DFT results

| Formula | Space group | Case | Theory | Remark | Substitutional energy [eV] |
|---|---|---|---|---|---|
| CoGeTi | Pnma | silicon-on-germanium substitution (Si(Ge)), 1 out of 8 | LDA | doubtful: it includes the strain energy of another functional's geometry | -0.68 |
| As3Ga2In2P | P-4m2 | cadmium-on-gallium substitution (Cd(Ga)), 1 out of 8 | PET-OMat-S+D3(BJ) (machine-learned potential) | - | 0.85 |
| chalcopyrite MgSiP2 | I-42d | Nb substituting for Si, 1 in 10 | HSE06 | doubtful: it includes the strain energy of another functional's geometry | 0.85 |
| C3MoTi2W | P1 | scandium-on-titanium substitution (Sc(Ti)) (site 2 of 2), 1 out of 8 | r2SCAN | - | 0.58 |
| PbZrO3 | Pbam | Sb substituting for Pb (8-fold site), 1 in 8 | LDA | doubtful: it includes the strain energy of another functional's geometry | 1.91 |
| AlMn8Ti3 | P3m1 | vanadium-on-titanium substitution (next to 3 Al, 12 Mn and 1 Ti), 1 out of 9 | PBEsol | - | 0.59 |
| AlCuTe4Zn2 | I-42m | indium-on-aluminum substitution (In(Al)), 1 out of 5 | LDA | doubtful: it includes the strain energy of another functional's geometry | 0.44 |
| B2Ta | P-3m1 | yttrium-on-tantalum substitution (Y(Ta)), 1 out of 18 | SCAN+rVV10 | doubtful: it includes the strain energy of another functional's geometry | -0.45 |